DFT results

diindium tritelluride, 2D form, -1% biaxial strain in its plane / DFT-PBEsol (remark: doubtful) / energy relative to the unstrained cell: 2.178 meV/atom
ordered PdGe$_{0.5}$Si$_{0.5}$ (space group P2$_1$, No. 4), +1.2% biaxial strain in the (001) plane / PET-OMat-S (machine-learned potential) / energy relative to the unstrained cell: 1.207 meV/atom / mean in-plane stress, positive in tension: 1.106 GPa
double perovskite barium nickel tungstate, +4.5% shear strain between [110] and [001] / MACE-MPA-0 (machine-learned potential) / energy relative to the unstrained cell: 7.184 meV/atom / shear stress: 3.713 GPa
NaYPd10 (space group P6/mmm), +1.6% uniaxial strain along [0001] / SevenNet-l3i5 (machine-learned potential) / energy relative to the unstrained cell: 2.618 meV/atom / uniaxial stress, positive in tension: 2.854 GPa
barium hexafluorostannate (space group R$\bar{3}$, No. 148), +1.5% biaxial strain in the (0001) plane / DFT-r2SCAN (remark: doubtful) / energy relative to the unstrained cell: 1.086 meV/atom / hole mass (harmonic mean over directions): 7.847 m_e
ordered Mg$_{0.25}$Cd$_{0.25}$Zn$_{0.5}$Te (space group Cm, No. 8), +2.25% biaxial strain in the (001) plane / PET-OMat-S (machine-learned potential) / energy relative to the unstrained cell: 5.660 meV/atom / mean in-plane stress, positive in tension: 1.216 GPa
PtS2 (space group P-3m1), +0.8% uniaxial strain along [1-100] / DFT (LDA) / energy relative to the unstrained cell: 0.573 meV/atom / uniaxial stress, positive in tension: 1.440 GPa
Ba2HfRuO6 (space group Fm-3m), +1.5% uniaxial strain along [001] / MACE-MPA-0 (machine-learned potential) / energy relative to the unstrained cell: 2.188 meV/atom / uniaxial stress, positive in tension: 3.260 GPa
MgNi$_2$O$_3$ (space group P$\bar{3}$m1, No. 164), -1% biaxial strain in the (0001) plane / rigid-ion Morse (force field) / energy relative to the unstrained cell: 2.228 meV/atom / mean in-plane stress, positive in tension: -3.897 GPa
GST124, 2D form, +0.75% biaxial strain in its plane / PET-MAD-S 1.6 (machine-learned potential) / energy relative to the unstrained cell: 0.689 meV/atom / mean in-plane stress, positive in tension: 0.650 N/m
ordered CdSe$_{0.2}$Te$_{0.8}$ (space group R3m, No. 160), +0.8% biaxial strain in the (0001) plane / MACE-MPA-0 (machine-learned potential) / energy relative to the unstrained cell: 0.892 meV/atom / mean in-plane stress, positive in tension: 0.500 GPa
germanium monoselenide, 2D form, +1.2% uniaxial strain along a shortest lattice vector / DFT (LDA) / energy relative to the unstrained cell: 0.774 meV/atom / uniaxial stress, positive in tension: 0.524 N/m
niobia (space group Pmmn, No. 59), -2% biaxial strain in the (010) plane / PET-OMat-S (machine-learned potential) / energy relative to the unstrained cell: 7.634 meV/atom / mean in-plane stress, positive in tension: -4.358 GPa
Ta2Nb2Si3Ge (space group Pm), +1.5% biaxial strain in the (001) plane / PET-OMat-S (machine-learned potential) / energy relative to the unstrained cell: 2.978 meV/atom / mean in-plane stress, positive in tension: 1.815 GPa
Ga$_6$Te$_3$Se$_2$S, 2D form, +3% biaxial strain in its plane / DFT-PBE / energy relative to the unstrained cell: 11.34 meV/atom / mean in-plane stress, positive in tension: 1.591 N/m
ordered W$_{0.75}$Mo$_{0.25}$S$_{0.75}$Se$_{1.25}$ (space group Cm, No. 8), -0.8% biaxial strain in the (100) plane / PET-OMAD-S+D3(BJ) (machine-learned potential) / energy relative to the unstrained cell: 2.052 meV/atom / mean in-plane stress, positive in tension: -2.280 GPa
SiO2 (space group Ama2), +1% biaxial strain in the (100) plane / non-SCC DFTB (tight binding) / energy relative to the unstrained cell: 0.633 meV/atom / mean in-plane stress, positive in tension: 0.728 GPa
InGa$_2$As$_3$ (space group I$\bar{4}$m2, No. 119), +1.6% biaxial strain in the (001) plane / RPBE / energy relative to the unstrained cell: 3.470 meV/atom / mean in-plane stress, positive in tension: 1.271 GPa
α-lead(IV) oxide (space group Pbcn, No. 60), +2% biaxial strain in the (100) plane / PET-OMAD-S+D3(BJ) (machine-learned potential) / energy relative to the unstrained cell: 2.781 meV/atom / mean in-plane stress, positive in tension: 1.657 GPa
TaNb3AsP3 (space group Pmm2), +1.5% uniaxial strain along [100] / DFT-PBEsol / energy relative to the unstrained cell: 2.722 meV/atom / uniaxial stress, positive in tension: 3.777 GPa
β-BiPd, +0.5% biaxial strain in the (001) plane / PET-OMAD-S (machine-learned potential) / energy relative to the unstrained cell: 0.380 meV/atom / mean in-plane stress, positive in tension: 0.583 GPa
demicheleite-(I) (bismuth sulfide iodide), -1.5% uniaxial strain along [010] / PBE+D3(BJ) / energy relative to the unstrained cell: 0.962 meV/atom / uniaxial stress, positive in tension: -0.695 GPa
YIn$_2$N$_3$ (space group C2/c, No. 15), -4.5% biaxial strain in the (001) plane / PET-MAD-S 1.6 (machine-learned potential) / energy relative to the unstrained cell: 65.45 meV/atom / mean in-plane stress, positive in tension: -19.05 GPa
Ti$_3$Nb$_2$N$_5$ (space group Immm, No. 71), +1% biaxial strain in the (001) plane / DFT-PBEsol (remark: doubtful) / energy relative to the unstrained cell: 3.333 meV/atom